Calculations on C6GePbSi6Sn2 [Pm] with GGA-PBE (remark: doubtful: the cell and its end members may not have kept one structure) yield an energy of mixing from GeSi3C3Sn and PbSi3C3Sn in the Pm structure of 10.38 meV/atom.